Calculated properties

Cl on O's site in amorphous Ga2O3, charge +1, as a chloride ion, with Cl bonded to Ga at 2.36 Å, Ga at 2.42 Å, Ga at 2.44 Å
functional: r²SCAN
remark: a learned potential made the glass
harmonic wavenumber of the highest localised defect vibration (host immobilised): 278 1/cm
Bader charge on that Cl atom: -0.62 e

gas-phase ion-pair formation e⁻ + Sn(tBu)(NMe2)2 → Sn(NMe2)2⁻ + tBu⁺ + e⁻
functional: ωB97M-V//ωB97X-D3(BJ)
remark: not checked against measurements
thermochemical threshold at 0 K: 6.74 eV